Crystal, Space group, System, Functional, Remark, Defect formation energy [eV]
ScAg8, I4/mmm, "neutral silver vacancy defect (VAg) (next to 11 Ag and 1 Sc), 27-atom cell, Ag-rich", OFR2, doubtful: it includes the strain energy of another functional's geometry, 0.88